Compound  System  Theory  Remark  Stable charge with the Fermi level at the VBM of Si [e]  Stable charge with the Fermi level at the CBM of Si [e]
near-interface Si vacancy in SiO₂/Si(111)  4.0 Å into the Si from interface 1, at a site bonded to 4 Si  r2SCAN  one site in one model; shallow levels aren't counted; a nearby site is lower; a lower state of another sort isn't counted  0.00  -1